Computed values

At the r²SCAN level, CoPt₂Zn₈ (Immm) shows an electronic density of states at the Fermi level N(EF) of 0.30 per eV per atom. According to r²SCAN, CuAuAl₂Se₄ (I4̄2m) has an atomic volume of 23 Å³/atom.